Computed values

According to r²SCAN+rVV10, aluminum hafnium nitride (Al2Hf5N3) (space group R-3m) has a net spin moment of 0.00 μB/atom. According to HSE, calcium lead vanadium oxide (Ca3PbV12O32) (space group C2/m) (remark: the magnetic order is undecided) has a site magnetic moment (max.) of 0.77 μ_B, a Js of 0.07 T and an energy gain of the FM state over the most stable alternative spin configuration of 0.0 meV per magnetic atom. At the r²SCAN level, ordered Ga0.5Al0.5Sb (space group R3m) (remark: no self-trapped carrier was found) shows an EST (hole) of 0.00 eV. According to RPBE, the (10-12) surface of Fe2Co3Ge (space group P-3m1) has an O adsorption energy (RPBE) of -0.378 eV.